r2SCAN+rVV10 shifted to the HSE06 gap predicts that triclinic Cs3B3Se10 (P-1, No. 2) has an onset of direct absorption at 1 per μm of 2.96 eV, a calculated onset above band gap of 0.22 eV, an onset of direct absorption at 10 per μm of 3.26 eV, a direct absorption at 589 nm of 0.00 per μm and an efficiency of an ideal solar cell 0.5 μm thick by direct absorption of 4.8 %.
r2SCAN shifted to the HSE06 gap gives LiCmOSe (P4/nmm) an onset of direct absorption at 1 per μm of 3.78 eV, a calculated onset above band gap of 0.40 eV, an onset of direct absorption at 10 per μm of 4.16 eV, a direct absorption at 589 nm of 0.00 per μm and an efficiency of an ideal solar cell 0.5 μm thick by direct absorption of 0.9 %.
r2SCAN shifted to the HSE06 gap gives K2Na2CeO4 (C2/m) an onset of direct absorption at 1 per μm of 3.89 eV, a calculated onset above band gap of 0.17 eV, an onset of direct absorption at 10 per μm of 4.12 eV, a direct absorption at 589 nm of 0.00 per μm and an efficiency of an ideal solar cell 0.5 μm thick by direct absorption of 0.2 %.
r2SCAN shifted to the HSE06 gap gives monoclinic YbLiP4O12 (C2/c, No. 15) an onset of direct absorption at 1 per μm of 4.99 eV, a calculated onset above band gap of 0.04 eV, an onset of direct absorption at 10 per μm of 11.65 eV, a direct absorption at 589 nm of 0.00 per μm and an efficiency of an ideal solar cell 0.5 μm thick by direct absorption of 0.0 %.
r2SCAN shifted to the HSE06 gap predicts that Ga3SiCN3 (Pm) has an onset of direct absorption at 1 per μm of 4.00 eV, a calculated onset above band gap of 0.16 eV, an onset of direct absorption at 10 per μm of 5.11 eV, a direct absorption at 589 nm of 0.00 per μm and an efficiency of an ideal solar cell 0.5 μm thick by direct absorption of 0.1 %.
r2SCAN+rVV10 shifted to the HSE06 gap gives orthorhombic NO3Br (P2_12_12_1, No. 19) an onset of direct absorption at 1 per μm of 4.00 eV, a calculated onset above band gap of 0.34 eV, an onset of direct absorption at 10 per μm of 4.59 eV, a direct absorption at 589 nm of 0.00 per μm and an efficiency of an ideal solar cell 0.5 μm thick by direct absorption of 0.0 %.
r2SCAN shifted to the HSE06 gap predicts that orthorhombic KZn4P3O12 (Pccn, No. 56) has an onset of direct absorption at 1 per μm of 6.52 eV, a calculated onset above band gap of 0.97 eV, an onset of direct absorption at 10 per μm of 7.14 eV, a direct absorption at 589 nm of 0.00 per μm and an efficiency of an ideal solar cell 0.5 μm thick by direct absorption of 0.0 %.
r2SCAN+U shifted to the HSE06 gap gives Zn2MnWO6 (R3) an onset of direct absorption at 1 per μm of 3.13 eV, a calculated onset above band gap of 0.00 eV, an onset of direct absorption at 10 per μm of 3.31 eV, a direct absorption at 589 nm of 0.00 per μm and an efficiency of an ideal solar cell 0.5 μm thick by direct absorption of 3.2 %.
r2SCAN shifted to the HSE06 gap gives monoclinic HoDyO2Te (P2_1/m, No. 11) (remark: 4f levels left out) an onset of direct absorption at 1 per μm of 3.42 eV, a calculated onset above band gap of 0.78 eV, an onset of direct absorption at 10 per μm of 4.03 eV, a direct absorption at 589 nm of 0.00 per μm and an efficiency of an ideal solar cell 0.5 μm thick by direct absorption of 1.4 %.
r2SCAN+U+rVV10 shifted to the HSE06 gap predicts that trigonal VBiCsCl6 (P312, No. 149) has an onset of direct absorption at 1 per μm of 3.36 eV, a calculated onset above band gap of 0.14 eV, an onset of direct absorption at 10 per μm of 3.78 eV, a direct absorption at 589 nm of 0.00 per μm and an efficiency of an ideal solar cell 0.5 μm thick by direct absorption of 1.8 %.
r2SCAN+U shifted to the HSE06 gap predicts that orthorhombic MnLi2SiO4 (Pnma, No. 62) has an onset of direct absorption at 1 per μm of 5.28 eV, a calculated onset above band gap of 0.41 eV, an onset of direct absorption at 10 per μm of 6.47 eV, a direct absorption at 589 nm of 0.00 per μm and an efficiency of an ideal solar cell 0.5 μm thick by direct absorption of 0.0 %.
r2SCAN shifted to the HSE06 gap gives tetragonal TiHfO4 (I4_1md, No. 109) an onset of direct absorption at 1 per μm of 4.25 eV, a calculated onset above band gap of 0.28 eV, an onset of direct absorption at 10 per μm of 4.63 eV, a direct absorption at 589 nm of 0.00 per μm and an efficiency of an ideal solar cell 0.5 μm thick by direct absorption of 0.0 %.
r2SCAN+U shifted to the HSE06 gap gives monoclinic FeTeO3F (P2_1/c, No. 14) an onset of direct absorption at 1 per μm of 3.71 eV, a calculated onset above band gap of 0.08 eV, an onset of direct absorption at 10 per μm of 3.80 eV, a direct absorption at 589 nm of 0.00 per μm and an efficiency of an ideal solar cell 0.5 μm thick by direct absorption of 0.5 %.
r2SCAN shifted to the HSE06 gap gives Bi2SnO5 (Pnma) an onset of direct absorption at 1 per μm of 3.32 eV, a calculated onset above band gap of 0.77 eV, an onset of direct absorption at 10 per μm of 4.17 eV, a direct absorption at 589 nm of 0.00 per μm and an efficiency of an ideal solar cell 0.5 μm thick by direct absorption of 1.6 %.
r2SCAN shifted to the HSE06 gap predicts that rhombohedral RbBe2BO3F2 (R32, No. 155) has an onset of direct absorption at 1 per μm of 8.62 eV, a calculated onset above band gap of 0.68 eV, an onset of direct absorption at 10 per μm of 9.72 eV, a direct absorption at 589 nm of 0.00 per μm and an efficiency of an ideal solar cell 0.5 μm thick by direct absorption of 0.0 %.
r2SCAN+rVV10 shifted to the HSE06 gap predicts that rhombohedral SnCdTl2Cl6 (R-3, No. 148) has an onset of direct absorption at 1 per μm of 3.66 eV, a calculated onset above band gap of 0.55 eV, an onset of direct absorption at 10 per μm of 3.67 eV, a direct absorption at 589 nm of 0.00 per μm and an efficiency of an ideal solar cell 0.5 μm thick by direct absorption of 0.6 %.
r2SCAN+rVV10 shifted to the HSE06 gap gives tetragonal AuRb3Cl2 (I4/mmm, No. 139) an onset of direct absorption at 1 per μm of 3.38 eV, a calculated onset above band gap of 0.00 eV, an onset of direct absorption at 10 per μm of 3.40 eV, a direct absorption at 589 nm of 0.00 per μm and an efficiency of an ideal solar cell 0.5 μm thick by direct absorption of 1.8 %.
r2SCAN shifted to the HSE06 gap predicts that monoclinic Rb3Fr2IO6 (C2/m, No. 12) has an onset of direct absorption at 1 per μm of 3.90 eV, a calculated onset above band gap of 0.81 eV, an onset of direct absorption at 10 per μm of 4.96 eV, a direct absorption at 589 nm of 0.00 per μm and an efficiency of an ideal solar cell 0.5 μm thick by direct absorption of 0.4 %.
r2SCAN+U shifted to the HSE06 gap predicts that trigonal RbMoS2O8 (P-3, No. 147) has an onset of direct absorption at 1 per μm of 4.78 eV, a calculated onset above band gap of 0.83 eV, an onset of direct absorption at 10 per μm of 6.20 eV, a direct absorption at 589 nm of 0.00 per μm and an efficiency of an ideal solar cell 0.5 μm thick by direct absorption of 0.0 %.
r2SCAN shifted to the HSE06 gap + spin-orbit coupling predicts that trigonal SnBiCsCl6 (P312, No. 149) has an onset of direct absorption at 1 per μm of 3.76 eV, a calculated onset above band gap of 0.83 eV, an onset of direct absorption at 10 per μm of 3.86 eV, a direct absorption at 589 nm of 0.00 per μm and an efficiency of an ideal solar cell 0.5 μm thick by direct absorption of 1.6 %.
r2SCAN+rVV10 shifted to the HSE06 gap gives monoclinic ThCs2Cl8 (C2/m, No. 12) an onset of direct absorption at 1 per μm of 4.51 eV, a calculated onset above band gap of 0.11 eV, an onset of direct absorption at 10 per μm of 4.67 eV, a direct absorption at 589 nm of 0.00 per μm and an efficiency of an ideal solar cell 0.5 μm thick by direct absorption of 0.0 %.
r2SCAN+U shifted to the HSE06 gap predicts that Cd2MnNbO6 (C2/m) has an onset of direct absorption at 1 per μm of 2.97 eV, a calculated onset above band gap of 0.29 eV, an onset of direct absorption at 10 per μm of 4.10 eV, a direct absorption at 589 nm of 0.00 per μm and an efficiency of an ideal solar cell 0.5 μm thick by direct absorption of 4.2 %.
r2SCAN shifted to the HSE06 gap gives monoclinic SnBaGeO5 (C2/c, No. 15) an onset of direct absorption at 1 per μm of 4.48 eV, a calculated onset above band gap of 0.42 eV, an onset of direct absorption at 10 per μm of 5.27 eV, a direct absorption at 589 nm of 0.00 per μm and an efficiency of an ideal solar cell 0.5 μm thick by direct absorption of 0.0 %.
r2SCAN+rVV10 shifted to the HSE06 gap predicts that triclinic Np3O8F2 (P-1, No. 2) has an onset of direct absorption at 1 per μm of 3.54 eV, a calculated onset above band gap of 0.18 eV, an onset of direct absorption at 10 per μm of 4.40 eV, a direct absorption at 589 nm of 0.00 per μm and an efficiency of an ideal solar cell 0.5 μm thick by direct absorption of 0.7 %.